Calculated properties

compound  space group  system  method  remark  specific residual resistivity (dilute limit) [μΩ cm per at.%]
CoSi₂ (cobalt disilicide)  Fm-3m  native Co interstitial  PBEsol + defect scattering theory  not checked against measurements  5.30